Computed values

[DFT-PBE] alpha-elemental gallium(010) surface, 11.7 Å thick layer (remark: doubtful): D(E) averaged from about 0.2 eV below to about 0.2 eV above E_F = 0.566 states/eV per atom
[WC] hcp Al (P63/mmc): D(E) averaged from about 0.2 eV below to about 0.2 eV above E_F = 0.410 states/eV per atom, average Fermi velocity = 15.07 10⁵ m/s
[RPBE] RuO2 (Pa-3), (001) surface, 9.6 Å film: D(E) averaged from about 0.2 eV below to about 0.2 eV above E_F = 0.465 states/eV per atom
[DFT-PBEsol] orthorhombic CrTiH(010) surface (Amm2), 6.4 Å thick layer (remark: doubtful): D(E) averaged from about 0.2 eV below to about 0.2 eV above E_F = 0.999 states/eV per atom
[DFT-PBEsol] AgSe (F-43m), (110) surface, 6.2 Å film: D(E) averaged from about 0.2 eV below to about 0.2 eV above E_F = 1.353 states/eV per atom
[r2SCAN+D3(BJ)] orthorhombic CuAl2 (Immm): D(E) averaged from about 0.2 eV below to about 0.2 eV above E_F = 0.324 states/eV per atom, average Fermi velocity = 11.24 10⁵ m/s
[DFT-PBEsol] Co (cobalt metal), (0001)-oriented film, around 12 angstroms thick, outermost cobalt swapped out for iridium: D(E) averaged from about 0.2 eV below to about 0.2 eV above E_F = 1.023 states/eV per atom, spin polarization near the Fermi level = -26.83 %, maximum local spin moment = 1.756 Bohr magnetons
[DFT-PBEsol] cubic Al3Rh(111) surface (Pm-3m), 8.9 Å thick layer: D(E) averaged from about 0.2 eV below to about 0.2 eV above E_F = 0.396 states/eV per atom
[DFT-PBE] orthorhombic NiPtV(110) surface (Imm2), 6.5 Å thick layer: D(E) averaged from about 0.2 eV below to about 0.2 eV above E_F = 0.899 states/eV per atom
[DFT (LDA)] rock-salt hafnium(IV) carbide(110) surface (Fm-3m), 8.1 Å thick layer: D(E) averaged from about 0.2 eV below to about 0.2 eV above E_F = 0.438 states/eV per atom
[DFT-PBE] trigonal Al2Ru3Nb(10-10) surface (P-3m1), 11.3 Å thick layer: D(E) averaged from about 0.2 eV below to about 0.2 eV above E_F = 0.601 states/eV per atom
[DFT (r2SCAN)] PtGa (P213), (001) surface, 7.5 Å film: D(E) averaged from about 0.2 eV below to about 0.2 eV above E_F = 0.291 states/eV per atom
[rev-vdW-DF2] rock-salt zirconium(III) nitride(110) surface (Fm-3m), 9.7 Å thick layer: D(E) averaged from about 0.2 eV below to about 0.2 eV above E_F = 0.381 states/eV per atom
[DFT-PBE] cubic CoHfSi(110) surface (F-43m), 8.2 Å thick layer: D(E) averaged from about 0.2 eV below to about 0.2 eV above E_F = 0.767 states/eV per atom, maximum local spin moment = 0.001 Bohr magnetons
[DFT-PBEsol] orthorhombic ordered Hf0.4Zr0.2Ti0.4N(010) surface (Imm2), 8.8 Å thick layer: D(E) averaged from about 0.2 eV below to about 0.2 eV above E_F = 0.461 states/eV per atom
[DFT (r2SCAN)] NiBiP (Pca21), (100) surface, 12.0 Å film: D(E) averaged from about 0.2 eV below to about 0.2 eV above E_F = 0.356 states/eV per atom
[DFT-PBE] orthorhombic AlCuNi2 (Pmm2): D(E) averaged from about 0.2 eV below to about 0.2 eV above E_F = 0.541 states/eV per atom, average Fermi velocity = 3.989 10⁵ m/s
[revPBE] monoclinic ordered NiGe0.5Si0.5(100) surface (P2_1), 4.7 Å thick layer: D(E) averaged from about 0.2 eV below to about 0.2 eV above E_F = 0.409 states/eV per atom
[r2SCAN+rVV10] PtNiAl3 (P3m1), (11-20) surface, 6.2 Å film: D(E) averaged from about 0.2 eV below to about 0.2 eV above E_F = 0.359 states/eV per atom
[RPBE] orthorhombic WGeSi (Cmcm): D(E) averaged from about 0.2 eV below to about 0.2 eV above E_F = 0.163 states/eV per atom
[DFT (r2SCAN)] HfTe2 (P-3m1): D(E) averaged from about 0.2 eV below to about 0.2 eV above E_F = 0.228 states/eV per atom, average Fermi velocity = 4.727 10⁵ m/s
[DFT-PBEsol] B1 vanadium(IV) carbide(001) surface, 12.5 Å thick layer: D(E) averaged from about 0.2 eV below to about 0.2 eV above E_F = 0.550 states/eV per atom
[DFT (r2SCAN)] cubic Ru (elemental ruthenium) (Fm-3m), (111) surface plane, 13.2 Å thick layer: D(E) averaged from about 0.2 eV below to about 0.2 eV above E_F = 1.278 states/eV per atom
[DFT-PBE] cubic K (elemental potassium) (Im-3m), (110) surface plane, 14.8 Å thick layer: D(E) averaged from about 0.2 eV below to about 0.2 eV above E_F = 0.824 states/eV per atom
[DFT-PBE] hexagonal AuPt(11-20) surface (P-6m2), 6.9 Å thick layer: D(E) averaged from about 0.2 eV below to about 0.2 eV above E_F = 0.735 states/eV per atom
[DFT-PBEsol] tetragonal NbTi2N3(001) surface (I4/mmm), 19.4 Å thick layer: D(E) averaged from about 0.2 eV below to about 0.2 eV above E_F = 0.440 states/eV per atom
[DFT-PBEsol] C40 tantalum disilicide: D(E) averaged from about 0.2 eV below to about 0.2 eV above E_F = 0.369 states/eV per atom
[WC] Co2NiSi6 (I4/mmm), (100) surface, 5.6 Å film: D(E) averaged from about 0.2 eV below to about 0.2 eV above E_F = 0.468 states/eV per atom
[DFT (r2SCAN)] Ba2TiMnSb4 (I-4m2), (100) surface, 11.1 Å film (remark: doubtful): D(E) averaged from about 0.2 eV below to about 0.2 eV above E_F = 0.449 states/eV per atom, spin polarization near the Fermi level = -55.52 %, maximum local spin moment = 4.035 Bohr magnetons
[DFT (LDA)] trigonal InAg3(10-10) surface (P-3m1), 10.4 Å thick layer: D(E) averaged from about 0.2 eV below to about 0.2 eV above E_F = 0.292 states/eV per atom
[RPBE] trigonal PdTe2 (palladium ditelluride) (P-3m1): D(E) averaged from about 0.2 eV below to about 0.2 eV above E_F = 0.501 states/eV per atom
[PBE+SOC] ordered W0.5Mo0.5Si2, (100)-oriented film, film thickness ca. 8 Å, Miller indices {001} in the underlying tetragonal lattice, As substitution at the outermost Si positions: D(E) averaged from about 0.2 eV below to about 0.2 eV above E_F = 0.724 states/eV per atom